clean InP(110), reaction N (adatom) + P (top layer) → N (top layer) + P (adatom) (incorporation of an adatom), 1.47 nm² cell / r²SCAN+rVV10 (remark: includes a rearrangement of the surface) / Bader charge of the N atom in the top layer -1.44 e
Ga–O cleavage reaction Ga(OH)₂(H₂O)–OSi(OH)₃ + HF + H₃O⁺ in water (gallium silicate cluster model), 3 further explicit waters, etchant at 1 mol/L, its parts already together, a path on which the metal first binds the new group / r²SCAN-D4/SMD//B3LYP-D4 (remark: this method missed its lab check; the metal has fewer neighbors than in many solids, so may react far more easily than its film; the metal may hold too few waters; ωB97M-V's barriers on metals are below measured ones; forms with a further bridge, which can be much lower, were left out) / Gibbs free energy barrier at 25 °C (largest rise from the reactants or any preceding minimum) 45.2 kJ mol⁻¹ / log10 of the per-bond transition state theory rate in s⁻¹ at 25 °C with 1 M preformed etchant complex 4.9
4H-CSi, (Si(C)–Ti(Si)) defect complex, 4H polytype, charge +1, spin 1/2, on the quasi-cubic site of C and the quasi-cubic site of Si, about C3v symmetry, nucleus: Si with 4 C at 1.84 to 1.98 Å and 1 Ti at 2.57 Å, 4.62 Å from the atom with the most spin, mean of 3 alike / r²SCAN on HSE06 geometries / site spin magnetisation (Voronoi-cell integration) 0.015 electrons
ZrSiO4 in I41/amd, vacancy of O next to interstitial H, charge -2, spin 1/2, about C1 symmetry / r²SCAN on HSE06 geometries / spin population summed over all H atoms 0.11 electrons / spin population summed over all O atoms 0.21 electrons / spin population summed over all Si atoms 0.07 electrons / spin population summed over all Zr atoms 0.62 electrons
wurtzite GaN in P6₃mc, (B(Ga)–Mn(Ga)) defect complex, charge +2, spin 1, about Cs symmetry, nucleus: Ga with 4 N at 1.94 to 2.02 Å, 3.18 Å from the atom with the most spin, mean of 2 alike / DD-PBE0 on HSE06 geometries / e²qQ/h for ⁶⁹Ga 18.2 MHz / site spin magnetisation (Voronoi-cell integration) 0.006 electrons
Cu in Fm-3m, randomly placed Zn atoms on Cu sites, 5.8 per 100 lattice sites, atoms at rest, averaged over directions / LDA + Kubo-Greenwood on PBEsol geometries / ρ_res 1.2 micro-ohm cm / residual electrical resistivity normalized by defect concentration 0.21 μΩ cm per % of sites
S₃SeZn₄ in P-43m, point defect W(Zn), an ordered alloy / r²SCAN with HSE06 band edges / ZPL position for hole capture by a center of charge +1 1.55 eV / reorganisation energy λ for hole capture by a centre of charge +1 0.54 eV / average phonon energy ⟨ħω⟩ for hole trapping at a defect of charge +1 32 meV / lower-bound Huang-Rhys factor for capture of a hole by the defect with charge +1 16.8 / classical barrier for nonradiative hole capture in charge state +1 0.47 eV / emission FWHM at 300 K for hole capture in charge state +1 0.42 eV
hafnon (HfO₄Si), point defect Sb(Hf), net spin 1 μB at charge -4 and 0 μB at charge -5 / HISS (remark: one charge is never the lowest (negative U); it has rearranged away from the named sites; an unsure charge correction; such values missed their lab check) / emission FWHM at 0 K for hole capture in charge state -5 0.57 eV
a-Ga-Zn-O (Ga:Zn = 1:1) containing an O_i defect, charge -1, with O bonded to Ga at 1.87 Å, Ga at 1.94 Å, Ga at 2.15 Å / r²SCAN (remark: a learned potential made the glass) / Bader charge q_Bader of that O -1.14 e
Y₂Si₂O₇ (amorphous), reaction Y-O + NH3 → Y-NH2 + H-O of one molecule with one Y-O bond, mean over 3 typical bonds / r²SCAN+rVV10 (remark: barely checked against measurements; a learned potential made the glass; probably about 0.2 eV too low, to judge by coupled cluster on molecules; the search is unsure in glasses with a metal; at some sites the attacked bond doesn't fully break) / transition-state energy relative to the gas-phase molecule and pristine glass 2.40 eV
HI* → H* + I* on PF₃-precovered Rh(111) (3.0 PF₃/nm²), 1.01 nm² cell / optB88-vdW//rev-vdW-DF2 (remark: the same calculation in rev-vdW-DF2 missed its lab check on clean surfaces' barriers; the saddle is mainly another motion than the bond's breaking) / reaction barrier measured from the adsorbed reactant 0.01 eV / reverse activation energy relative to the separately adsorbed products 1.81 eV
the reaction SiH2I2* → SiH2I* + I* on Si/Ti-terminated Ti5Si3(0001) / harmonic transition-state theory on r²SCAN+rVV10//rev-vdW-DF2 (remark: the same calculation in rev-vdW-DF2 missed its lab check on barriers; run without spin, with rev-vdW-DF2's change with spin added; the program warned about an electronic state; an adsorbate has partly split; it probably has a faster way to split) / lg(k_fwd/s⁻¹) at 200 °C 8.9 / lg(k_fwd/s⁻¹) at 300 °C 9.5 / lg(k_fwd/s⁻¹) at 400 °C 9.9
Ru(0001), with a quarter layer of O in hcp hollows (2×2), C atom (bonded to 3 F, and to Ru of the surface) of intact adsorbed CF3, coverage 0.99 per nm² / r²SCAN ΔSCF on r²SCAN+rVV10 geometries (remark: not checked against measurements) / C 1s BE shift from C with 4 bonded H neighbors in CH₄ vapor (WF of the adsorbate-free surface added) 3.33 eV / initial-state C 1s binding energy shift (vs. C bound to 4 H in gaseous CH₄, work function of the adsorbate-free surface added) 6.68 eV / final-state (FS) term of the C 1s CLS (ref. C bound to 4 H in CH₄ gas, adsorbate-free surface WF added) -3.35 eV
gaseous Hf(allyl)(NMe2)3, name: (allyl)tris(dimethylamido)hafnium / B2GP-PLYP-D3(BJ)//ωB97X-D3(BJ) (remark: not checked against measurements) / vertical IE 7.24 eV / adiabatic ionization potential 6.62 eV / adiabatic electron affinity Eea -0.01 eV / anion vertical electron detachment energy (VEDE) 0.78 eV
CH3 adsorbed on Mo(110) precovered with 2.9 (CH3)3CN per nm², 1.75 nm² cell / rev-vdW-DF2 / net Bader charge of the adsorbate -0.53 e / change in surface work function after adsorption -0.06 eV / highest harmonic vibrational frequency of the adsorbate 2827 cm^-1
cubic AsB, (As(B)–C(As)) defect complex, charge -1, C3v symmetry, local vibrational mode: the 4th highest of 4, 2-fold degenerate, in a phonon gap / r²SCAN (remark: the cell may be too small; may depend on the cell's size and k-points) / fraction of the mode's kinetic energy localized on the defect's C atom 0.28 / largest single-atom fractional contribution to the mode kinetic energy among the 3 B neighbors 1.64 Å away from the C of the defect 0.18 / kinetic energy fraction of the mode localized on the 2nd largest contributor of the 3 B neighbors at 1.64 Å from the defect C 0.18 / mode KE fraction on one B at 1.64 Å from defect C (3rd highest of 3 values) 0.18
the gas-phase ligand exchange Ga(C2H5)3 + GeH4 → GaH(C2H5)2 + GeH3CH2CH3 / ωB97X-D3(BJ) / Ga–H internuclear separation for the new bond in the first-listed product 1.58 Å / Mayer bond order of the new Ga-H bond in the first product 0.95 / q_Hirshfeld(Ga) in product 1 0.46 e / new Ge–C bond length in the second product 1.95 Å / Mayer's bond order for the new germanium-carbon bond in the second-listed product 1.02 / q(Ge) (Hirshfeld, second product) 0.27 e
an O vacancy in amorphous In-Ga-Zn oxide (In:Ga:Zn = 2:1:2) / HISS (remark: a learned potential made the glass; not checked against measurements; leaves out sites that trap nothing; some of its traps are shallow in r2SCAN, and may ionise in a larger cell) / transition energy E(+2/0), standard deviation over sites, after any downhill jump in each charge state 0.39 eV
Si(110) with each surface Si atom capped by one hydrogen atom, reaction Si-H* + Ti(NMe2)4 → Si-Ti(NMe2)3* + HNMe2 (ligand exchange on a hydrogen-ended surface), 1.25 nm² cell / r²SCAN+rVV10 / difference in surface-normal dipole per cell, reacted surface without any gaseous product minus the step's starting surface (positive towards the vacuum) 0.70 e Å
gas-phase dissociation RuH(hfac)(CO)2 → RuH(hfac)(CO) + CO, hfac: hexafluoroacetylacetonato / r²SCAN-D4//ωB97X-D3(BJ) (remark: not checked against measurements) / bond dissociation energy at 0 K 2.61 eV
C on Si's site near the interface of SiO2 on 4H-SiC(1-100), 0.3 Å into the amorphous SiO2 from interface 1, at a site bonded to 1 C + 3 O / HSE06 (remark: one site in one model; involves a charge that breaks a bond of the interface's own) / net magnetic moment (spin only) in charge state -1 1 μ_B / distance from the C atom to its nearest bonded neighbor, O, in the -1 charge state 1.376 Å / IAO partial charge on C (charge state -1) 0.62 e / max. Hirshfeld spin per atom (C, q = -1) 0.42 μ_B
the reaction RuH* → Ru* + H* on Al/Ru-terminated RuAl(110) / rev-vdW-DF2 (remark: this method missed its lab check; the top lies below the separated reactants or products) / reaction barrier measured from the adsorbed reactant -0.01 eV
Ga vacancy decorated with 3 H atoms near the Al₂SiO₅/GaN(0001) interface, 3.5 Å into the GaN from interface 1, the Ga face, (0001), of GaN against Al2SiO5 / r²SCAN (remark: one site in one model; shallow levels aren't counted; includes a wider rearrangement of the stack; its depth differs with its charge) / stable charge state at the VBM of GaN 6 e / stable defect charge state at EF = EC of GaN 0.00 e
wurtzite AlN in P63mc, Ge on Al's site next to Si on Al's site, charge -2, atom: Si with 4 N at 1.65 to 1.81 Å, part of the defect / HSE06 ΔSCF on r²SCAN geometries (remark: such values missed their lab check; the frozen core may make Si's shifts 10 to 20% too large) / Si 2p core-level shift with respect to Si_Al in the +1 charge state -1.90 eV